Q: What does DFT (r2SCAN) give for rhombohedral Li3LuS3 [R-3]?
A: The formation energy is -1.81 eV/atom.

Q: What does r2SCAN+U+rVV10 give for monoclinic CsTi(C2O4)2·5H2O [P2_1/m]?
A: The quadrupole coupling size (Ti) is 48.2 MHz and the highest NQR line (Ti) is 10.3 MHz.

Task: estimate the DFT (r2SCAN) result for orthorhombic ZrCoCu [Cmcm].
Answer: electrons per atom (filled shells, Zr 4d) 3.2, band centre from the Fermi level (filled shells, Zr 4d) -2.24 eV, electrons per atom (filled shells, Co 3d) 8.0, band centre from the Fermi level (filled shells, Co 3d) -1.52 eV, electrons per atom (filled shells, Cu 3d) 9.7 and band centre from the Fermi level (filled shells, Cu 3d) -3.29 eV

Task: estimate the DFT (r2SCAN) result for orthorhombic HfNbB3 [Cmcm].
Answer: interband ε2 (3 eV) 15 and interband ε2 (5 eV) 11

Q: What does DFT (r2SCAN) give for orthorhombic CoIrZn6 [Pmm2]?
A: The formation energy is -0.12 eV/atom.

Task: estimate the DFT (r2SCAN) result for orthorhombic CuCd(AsO4)(OH) [Pnma].
Answer: hole mass (along c) 3.4 m_e, hole mass (along a) 4.1 m_e and hole mass (along b) 8.2 m_e

Q: What does DFT (r2SCAN) give for trigonal Pd3Pt6Ag [P-3m1]?
A: The shear modulus is 55.9 GPa, the Young's modulus is 155 GPa, the Poisson ratio is 0.38, the density is 17.3 g/cm³, the hydrostatic bulk modulus is 218 GPa and the universal anisotropy index is 0.93.

Q: What does DFT (r2SCAN) give for triclinic AgGaGeS4 [P1]?
A: The formation energy is -0.52 eV/atom.

Task: estimate the DFT (r2SCAN) result for monoclinic Pd2Au3In2 [C2/m].
Answer: interband ε2 (3 eV) 9.1 and interband ε2 (5 eV) 6.3

Task: estimate the DFT (r2SCAN) result for tetragonal VPd9Au2 [P4/mmm].
Answer: volume 15.2 Å³/atom

Task: estimate the r2SCAN+rVV10 shifted to the HSE06 gap result for triclinic C16H17NO2 [P-1].
Answer: onset of direct absorption at 1 per μm 3.89 eV, calculated onset above band gap 0.06 eV, onset of direct absorption at 10 per μm 3.99 eV, direct absorption at 589 nm 0.00 per μm and efficiency of an ideal solar cell 0.5 μm thick by direct absorption 0.1 %

Task: estimate the r2SCAN+rVV10 result for monoclinic PaOAt3 [C2/m].
Answer: mean Bader basin volume (Pa) 19.2 Å³, mean Bader basin volume (O) 13.1 Å³ and mean Bader basin volume (At) 50.1 Å³

Task: estimate the DFT (r2SCAN) result for Ca2Cu3GaAl4 [P-4m2].
Answer: interband ε2 (3 eV) 10 and interband ε2 (5 eV) 5.2

Task: estimate the DFT (r2SCAN) result for cubic Mo3Zn3C [Fd-3m].
Answer: shear modulus 133 GPa, Young's modulus 334 GPa, Poisson ratio 0.25, density 9.10 g/cm³, hydrostatic bulk modulus 224 GPa and universal anisotropy index 0.00

Q: What does DFT (r2SCAN) give for orthorhombic Sc5HfAl6 [Immm]?
A: The calculated band gap is 0.00 eV.

Q: What does r2SCAN+U give for K5Pu3O12 [P-62m]?
A: The electrons per atom (filled shells, O 2p) is 4.6 and the band centre from the Fermi level (filled shells, O 2p) is -3.27 eV.